Calculated properties

Q: What does DFT-PBEsol give for Ti substituting for Al at the Σ3 (112)[1-10] symmetric tilt grain boundary in CsCl-type RuAl (1.15 solute atoms per nm²) (remark: not checked against measurements)?
A: The segregation energy at the most favorable site relative to the corresponding bulk RuAl site, negative if segregating is -0.13 eV.